First-principles data

wurtzite gallium nitride, complex formed by Ca on the Ga site and Li on the Ga site, charge -2, spin 1/2, about Cs symmetry, nucleus: Ga with 4 N at 1.94 to 1.96 Å, 3.35 Å from the atom with the most spin by r2SCAN on HSE06 geometries -> ⁶⁹Ga quadrupolar coupling constant CQ 4.92 MHz, net unpaired spin inside the atomic Voronoi polyhedron -0.002 electrons